First-principles data

Mo3Ru12W (space group No. 187) by DFT-r2SCAN -> lattice constant a 5.462 Å, c lattice constant 8.662 Å
SeO2 (space group Pmc21) by rVV10 -> lattice constant a 5.201 Å, unit-cell edge length b 4.557 Å, c lattice constant 7.422 Å
CoNi3Si8 (space group No. 69), substitutional Sb on the Si site (SbSi), 1 in 16 by DFT-r2SCAN -> lattice constant a 7.665 Å, unit-cell edge length b 7.660 Å, c lattice constant 10.88 Å, mean dopant-site bond length (CN = 4) 2.438 Å, change in average atomic volume 4.458 %
NbW3Se6Te2 (space group P3m1) by r2SCAN+rVV10 -> lattice constant a 3.399 Å, c lattice constant 26.56 Å